DFT results

| crystal | space group | case | method | remark | result |
|---|---|---|---|---|---|
| delafossite silver aluminum oxide | R-3m | biaxially strained by -1% in the (0001) plane | DFT (PBEsol) | - | ΔE vs. the undeformed cell 2.905 meV per atom; direction-averaged in-plane stress σip (positive for tension) -3.920 GPa |
| carbon | Fd-3m | biaxially strained by +2.4% in the (110) plane | MS0 | - | ΔE vs. the undeformed cell 24.55 meV per atom; direction-averaged in-plane stress σip (positive for tension) 28.55 GPa |
| epsilon-bismuth trioxide | Pccn | biaxially strained by +1.5% in the (100) plane | MACE-MPA-0 (machine-learned potential) | doubtful: it relaxed to a cell whose proportions differ from the given one's by over 8% | ΔE vs. the undeformed cell 2.215 meV per atom; direction-averaged in-plane stress σip (positive for tension) 1.139 GPa |
| InB3N4 | P-43m | biaxially strained by +2% in the (111) plane | r2SCAN meta-GGA | - | ΔE vs. the undeformed cell 9.948 meV per atom; direction-averaged in-plane stress σip (positive for tension) 10.06 GPa |
| RbBrF2 | P63/mmc | shear strain of +2.25% between the [0001] and [1-100] directions | vdW-DF3-opt2 | - | ΔE vs. the undeformed cell -0.089 meV per atom; shear stress τ -0.048 GPa |
| SiO2 | I-42d | +2% uniaxial strain along [110] | DFT (PBEsol) | - | ΔE vs. the undeformed cell 0.904 meV per atom; uniaxial stress (tension positive) 0.954 GPa |
| BaMgB2O5 | C2 | biaxially strained by +1% in the (100) plane | SevenNet-0+D3(BJ) (machine-learned potential) | - | ΔE vs. the undeformed cell 0.828 meV per atom; direction-averaged in-plane stress σip (positive for tension) 0.997 GPa |
| orthorhombic Cu2GeSe3 | Imm2 | -1% biaxial strain in the (001) plane | PET-MAD-S 1.6 (machine-learned potential) | - | ΔE vs. the undeformed cell 0.911 meV per atom; direction-averaged in-plane stress σip (positive for tension) -0.678 GPa |
| zinc aluminate spinel | Fd-3m | biaxially strained by -3% in the (110) plane | r2SCAN meta-GGA | - | ΔE vs. the undeformed cell 23.18 meV per atom; direction-averaged in-plane stress σip (positive for tension) -13.38 GPa |
| D022 VPt3 | I4/mmm | uniaxial [110] strain of +1.5%, laterally clamped | PET-OMat-S (machine-learned potential) | - | ΔE vs. the undeformed cell 3.976 meV per atom; uniaxial stress (tension positive) 5.503 GPa |
| CaO2 | C2/c | +1% uniaxial strain along [010] | r2SCAN+D4 | - | ΔE vs. the undeformed cell 0.514 meV per atom; uniaxial stress (tension positive) 1.350 GPa |
| rutile germanium oxide | - | biaxially strained by -1.5% in the (110) plane | rigid-ion Morse (force field) | - | ΔE vs. the undeformed cell 8.783 meV per atom; direction-averaged in-plane stress σip (positive for tension) -10.26 GPa |
| CsZn4P3 | P4/mmm | uniaxial [001] strain of +2.4%, laterally clamped | PBEsol+D3(BJ) | - | ΔE vs. the undeformed cell 2.457 meV per atom; uniaxial stress (tension positive) 1.628 GPa |
| RbLiGeF6 | P312 | shear strain of +1.2% between the [0001] and [1-100] directions | PET-MAD-S 1.6 (machine-learned potential) | - | ΔE vs. the undeformed cell 0.114 meV per atom; shear stress τ 0.196 GPa |
| Ba2WO5 | Pnma | under uniaxial strain of +2.4% in the [100] direction | r2SCAN meta-GGA | - | ΔE vs. the undeformed cell 2.628 meV per atom; uniaxial stress (tension positive) 2.111 GPa |
| NiAuPb2 | P-3m1 | biaxially strained by -3.6% in the (10-10) plane | vdW-DF2 | doubtful | ΔE vs. the undeformed cell 13.03 meV per atom |